Computed values

Task: estimate the HSEsol result for a thin film exposing the (100) face of IrCuZnGa (about 10 Å thick, with Ag for the outermost Cu) (remark: doubtful).
Answer: average DOS within approximately ±0.2 eV of the Fermi level 0.258 states/eV per atom

Q: What does PBEsol give for the (100) surface of V5Mo7 [C2/m] (6.5 Å film)?
A: The average DOS within approximately ±0.2 eV of the Fermi level is 1.146 states/eV per atom.

Task: estimate the r²SCAN result for a thin film exposing the (11-20) face of Hf2ZnN (about 10 Å thick (on the ordered crystal's own axes)).
Answer: average DOS within approximately ±0.2 eV of the Fermi level 0.446 states/eV per atom

Task: estimate the r²SCAN-L result for hexagonal TiCuAl [P-6m2, no. 187].
Answer: average DOS within approximately ±0.2 eV of the Fermi level 0.758 states/eV per atom and average Fermi velocity 3.045 10⁵ m/s

Q: What does HSE06 give for TiNiCu2 [P21/m]?
A: The average DOS within approximately ±0.2 eV of the Fermi level is 0.363 states/eV per atom.

Task: estimate the PBEsol result for monoclinic Hf2RuSi2(010) surface [C2/m, no. 12] (8.0 Å film).
Answer: average DOS within approximately ±0.2 eV of the Fermi level 0.833 states/eV per atom

Q: What does PBEsol give for orthorhombic CaPd2Sn(100) surface [Pna21, no. 33] (11.2 Å film)?
A: The average DOS within approximately ±0.2 eV of the Fermi level is 0.571 states/eV per atom.

Task: estimate the TASK result for tetragonal YCuSb2 [P4/nmm, no. 129].
Answer: average DOS within approximately ±0.2 eV of the Fermi level 0.271 states/eV per atom

Task: estimate the vdW-DF3-opt1 result for rhombohedral TaNb2C2(11-20) surface [R-3m, no. 166] (9.4 Å film).
Answer: average DOS within approximately ±0.2 eV of the Fermi level 0.622 states/eV per atom

Q: What does r²SCAN give for rhombohedral Pt2AgB(11-20) surface [R3m, no. 160] (6.0 Å film) (remark: doubtful)?
A: The average DOS within approximately ±0.2 eV of the Fermi level is 0.250 states/eV per atom.

Task: estimate the HISS result for monoclinic Sr3Au4Al2(010) surface [C2/m, no. 12] (6.9 Å film).
Answer: average DOS within approximately ±0.2 eV of the Fermi level 0.423 states/eV per atom

Q: What does r²SCAN give for a thin film exposing the (11-20) face of Hf4InC2Sb (about 8 Å thick (on the ordered crystal's own axes), with P for the outermost Sb)?
A: The average DOS within approximately ±0.2 eV of the Fermi level is 0.461 states/eV per atom.

Q: What does PBEsol+SOC give for ScMnGe [P4/nmm]?
A: The average DOS within approximately ±0.2 eV of the Fermi level is 0.682 states/eV per atom, the highest spin moment of any atom is 2.120 μ_B and the largest orbital moment magnitude on any atom is 0.015 μ_B.

Task: estimate the PBEsol result for hexagonal TiPdIn(10-10) surface [P-62m, no. 189] (17.6 Å film).
Answer: average DOS within approximately ±0.2 eV of the Fermi level 0.832 states/eV per atom, spin polarization near E_F 0.89 % and highest spin moment of any atom 0.626 μ_B

Task: estimate the MS-PBEl result for hexagonal Pd3In(0001) surface [P63/mmc, no. 194] (11.3 Å film) (remark: doubtful).
Answer: average DOS within approximately ±0.2 eV of the Fermi level 0.787 states/eV per atom

Task: estimate the HSE06 result for a thin film exposing the (110) face of MnPd4Cu4 (about 11 Å thick (on the ordered crystal's own axes), with Zn for the outermost Cu).
Answer: average DOS within approximately ±0.2 eV of the Fermi level 0.216 states/eV per atom, spin polarization near E_F -4.40 % and highest spin moment of any atom 4.274 μ_B